compound; functional; remark; result
non-crystalline (SnO2)0.772(Ga2O3)0.087(ZnO)0.141; r2SCAN+rVV10; "a learned potential made the glass; this method failed its lab check; its conductivities tend to be low"; vibrational thermal conductivity at 600 K in the Allen–Feldman model 0.920 W/mK
non-crystalline Ge16Te42Se29S13; r2SCAN+rVV10; "a learned potential made the glass; this method failed its lab check; its conductivities tend to be low"; "vibrational thermal conductivity at 100 K in the Allen–Feldman model 0.117 W/mK; vibrational thermal conductivity at 150 K in the Allen–Feldman model 0.121 W/mK; vibrational thermal conductivity at 200 K in the Allen–Feldman model 0.123 W/mK; vibrational thermal conductivity at 250 K in the Allen–Feldman model 0.124 W/mK; vibrational thermal conductivity at 400 K in the Allen–Feldman model 0.125 W/mK; vibrational thermal conductivity at 500 K in the Allen–Feldman model 0.125 W/mK"
non-crystalline Ge39Si11S50; r2SCAN+rVV10; "a learned potential made the glass; this method failed its lab check; its conductivities tend to be low"; vibrational thermal conductivity at 600 K in the Allen–Feldman model 0.247 W/mK
non-crystalline Zr0.7La0.3O1.345N0.336; r2SCAN+rVV10; "a learned potential made the glass; this method failed its lab check; its conductivities tend to be low"; vibrational thermal conductivity at 600 K in the Allen–Feldman model 0.982 W/mK
non-crystalline Si0.93Ba0.07O0.321N1.073; r2SCAN+rVV10; "a learned potential made the glass; this method failed its lab check; its conductivities tend to be low"; "vibrational thermal conductivity at 100 K in the Allen–Feldman model 0.407 W/mK; vibrational thermal conductivity at 150 K in the Allen–Feldman model 0.660 W/mK; vibrational thermal conductivity at 200 K in the Allen–Feldman model 0.857 W/mK; vibrational thermal conductivity at 250 K in the Allen–Feldman model 1.01 W/mK; vibrational thermal conductivity at 400 K in the Allen–Feldman model 1.27 W/mK; vibrational thermal conductivity at 500 K in the Allen–Feldman model 1.37 W/mK"
non-crystalline (Al2O3)0.481(HfO2)0.281(TiO2)0.237; r2SCAN+rVV10; "a learned potential made the glass; this method failed its lab check; its conductivities tend to be low"; vibrational thermal conductivity at 600 K in the Allen–Feldman model 1.43 W/mK
non-crystalline (In2O3)0.515(GeO2)0.288(ZnO)0.197; r2SCAN+rVV10; "a learned potential made the glass; this method failed its lab check; its conductivities tend to be low"; "vibrational thermal conductivity at 100 K in the Allen–Feldman model 0.434 W/mK; vibrational thermal conductivity at 150 K in the Allen–Feldman model 0.558 W/mK; vibrational thermal conductivity at 200 K in the Allen–Feldman model 0.642 W/mK; vibrational thermal conductivity at 250 K in the Allen–Feldman model 0.699 W/mK; vibrational thermal conductivity at 400 K in the Allen–Feldman model 0.786 W/mK; vibrational thermal conductivity at 500 K in the Allen–Feldman model 0.812 W/mK"
non-crystalline As50Sb14Se36; r2SCAN+rVV10; "a learned potential made the glass; this method failed its lab check; its conductivities tend to be low"; "vibrational thermal conductivity at 100 K in the Allen–Feldman model 0.132 W/mK; vibrational thermal conductivity at 150 K in the Allen–Feldman model 0.139 W/mK; vibrational thermal conductivity at 200 K in the Allen–Feldman model 0.143 W/mK; vibrational thermal conductivity at 250 K in the Allen–Feldman model 0.144 W/mK; vibrational thermal conductivity at 400 K in the Allen–Feldman model 0.146 W/mK; vibrational thermal conductivity at 500 K in the Allen–Feldman model 0.146 W/mK"
non-crystalline Sn15Ge20As30Te35; r2SCAN+rVV10; "a learned potential made the glass; this method failed its lab check; its conductivities tend to be low"; vibrational thermal conductivity at 600 K in the Allen–Feldman model 0.158 W/mK
non-crystalline (HfO2)0.584(SiO2)0.292(La2O3)0.124; r2SCAN+rVV10; "a learned potential made the glass; this method failed its lab check; its conductivities tend to be low"; "vibrational thermal conductivity at 100 K in the Allen–Feldman model 0.354 W/mK; vibrational thermal conductivity at 150 K in the Allen–Feldman model 0.476 W/mK; vibrational thermal conductivity at 200 K in the Allen–Feldman model 0.566 W/mK; vibrational thermal conductivity at 250 K in the Allen–Feldman model 0.631 W/mK; vibrational thermal conductivity at 400 K in the Allen–Feldman model 0.737 W/mK; vibrational thermal conductivity at 500 K in the Allen–Feldman model 0.771 W/mK"
non-crystalline (In2O3)0.408(SnO2)0.366(WO3)0.225; r2SCAN+rVV10; "a learned potential made the glass; this method failed its lab check; its conductivities tend to be low"; "vibrational thermal conductivity at 100 K in the Allen–Feldman model 0.398 W/mK; vibrational thermal conductivity at 150 K in the Allen–Feldman model 0.520 W/mK; vibrational thermal conductivity at 200 K in the Allen–Feldman model 0.605 W/mK; vibrational thermal conductivity at 250 K in the Allen–Feldman model 0.664 W/mK; vibrational thermal conductivity at 400 K in the Allen–Feldman model 0.757 W/mK; vibrational thermal conductivity at 500 K in the Allen–Feldman model 0.785 W/mK"
non-crystalline (SnO2)0.574(SiO2)0.205(MgO)0.195(Ga2O3)0.026; r2SCAN+rVV10; "a learned potential made the glass; this method failed its lab check; its conductivities tend to be low"; vibrational thermal conductivity at 600 K in the Allen–Feldman model 0.882 W/mK
non-crystalline (In2O3)0.315(Ga2O3)0.26(ZnO)0.425; r2SCAN+rVV10; "a learned potential made the glass; this method failed its lab check; its conductivities tend to be low"; vibrational thermal conductivity at 600 K in the Allen–Feldman model 0.859 W/mK
non-crystalline Si0.91Sr0.09O0.472N0.959; r2SCAN+rVV10; "a learned potential made the glass; this method failed its lab check; its conductivities tend to be low"; "vibrational thermal conductivity at 100 K in the Allen–Feldman model 0.406 W/mK; vibrational thermal conductivity at 150 K in the Allen–Feldman model 0.645 W/mK; vibrational thermal conductivity at 200 K in the Allen–Feldman model 0.829 W/mK; vibrational thermal conductivity at 250 K in the Allen–Feldman model 0.968 W/mK; vibrational thermal conductivity at 400 K in the Allen–Feldman model 1.22 W/mK; vibrational thermal conductivity at 500 K in the Allen–Feldman model 1.30 W/mK"
non-crystalline Ge11Te89; r2SCAN+rVV10; "a learned potential made the glass; this method failed its lab check; its conductivities tend to be low"; "vibrational thermal conductivity at 100 K in the Allen–Feldman model 0.131 W/mK; vibrational thermal conductivity at 150 K in the Allen–Feldman model 0.135 W/mK; vibrational thermal conductivity at 200 K in the Allen–Feldman model 0.136 W/mK; vibrational thermal conductivity at 250 K in the Allen–Feldman model 0.137 W/mK; vibrational thermal conductivity at 400 K in the Allen–Feldman model 0.138 W/mK; vibrational thermal conductivity at 500 K in the Allen–Feldman model 0.138 W/mK"
non-crystalline (HfO2)0.742(Nb2O5)0.145(Al2O3)0.113; r2SCAN+rVV10; "a learned potential made the glass; this method failed its lab check; its conductivities tend to be low"; vibrational thermal conductivity at 600 K in the Allen–Feldman model 1.03 W/mK
non-crystalline (La2O3)0.239(Ta2O5)0.21(TiO2)0.29(GeO2)0.261; r2SCAN+rVV10; "a learned potential made the glass; this method failed its lab check; its conductivities tend to be low"; "vibrational thermal conductivity at 100 K in the Allen–Feldman model 0.376 W/mK; vibrational thermal conductivity at 150 K in the Allen–Feldman model 0.502 W/mK; vibrational thermal conductivity at 200 K in the Allen–Feldman model 0.593 W/mK; vibrational thermal conductivity at 250 K in the Allen–Feldman model 0.658 W/mK; vibrational thermal conductivity at 400 K in the Allen–Feldman model 0.765 W/mK; vibrational thermal conductivity at 500 K in the Allen–Feldman model 0.799 W/mK"
non-crystalline Ge11As19Se70; r2SCAN+rVV10; "a learned potential made the glass; this method failed its lab check; its conductivities tend to be low"; "vibrational thermal conductivity at 100 K in the Allen–Feldman model 0.126 W/mK; vibrational thermal conductivity at 150 K in the Allen–Feldman model 0.133 W/mK; vibrational thermal conductivity at 200 K in the Allen–Feldman model 0.137 W/mK; vibrational thermal conductivity at 250 K in the Allen–Feldman model 0.138 W/mK; vibrational thermal conductivity at 400 K in the Allen–Feldman model 0.141 W/mK; vibrational thermal conductivity at 500 K in the Allen–Feldman model 0.141 W/mK"
non-crystalline (In2O3)0.385(HfO2)0.462(Ga2O3)0.154; r2SCAN+rVV10; "a learned potential made the glass; this method failed its lab check; its conductivities tend to be low"; vibrational thermal conductivity at 600 K in the Allen–Feldman model 0.879 W/mK
non-crystalline (HfO2)0.484(ZrO2)0.418(Y2O3)0.099; r2SCAN+rVV10; "a learned potential made the glass; this method failed its lab check; its conductivities tend to be low"; vibrational thermal conductivity at 600 K in the Allen–Feldman model 1.05 W/mK
non-crystalline (GeO2)0.75(Ta2O5)0.25; r2SCAN+rVV10; "a learned potential made the glass; this method failed its lab check; its conductivities tend to be low"; "vibrational thermal conductivity at 100 K in the Allen–Feldman model 0.333 W/mK; vibrational thermal conductivity at 150 K in the Allen–Feldman model 0.431 W/mK; vibrational thermal conductivity at 200 K in the Allen–Feldman model 0.495 W/mK; vibrational thermal conductivity at 250 K in the Allen–Feldman model 0.541 W/mK; vibrational thermal conductivity at 400 K in the Allen–Feldman model 0.622 W/mK; vibrational thermal conductivity at 500 K in the Allen–Feldman model 0.650 W/mK"
amorphous Al86Hf14 oxide; r2SCAN+rVV10; "a learned potential made the glass; this method failed its lab check; its conductivities tend to be low"; "vibrational thermal conductivity at 100 K in the Allen–Feldman model 0.451 W/mK; vibrational thermal conductivity at 150 K in the Allen–Feldman model 0.729 W/mK; vibrational thermal conductivity at 200 K in the Allen–Feldman model 0.950 W/mK; vibrational thermal conductivity at 250 K in the Allen–Feldman model 1.12 W/mK; vibrational thermal conductivity at 400 K in the Allen–Feldman model 1.40 W/mK; vibrational thermal conductivity at 500 K in the Allen–Feldman model 1.49 W/mK"
non-crystalline Si0.69Y0.31O0.738N0.738; r2SCAN+rVV10; "a learned potential made the glass; this method failed its lab check; its conductivities tend to be low"; vibrational thermal conductivity at 600 K in the Allen–Feldman model 1.04 W/mK
non-crystalline La0.54Hf0.46O1.368N0.241; r2SCAN+rVV10; "a learned potential made the glass; this method failed its lab check; its conductivities tend to be low"; vibrational thermal conductivity at 600 K in the Allen–Feldman model 0.845 W/mK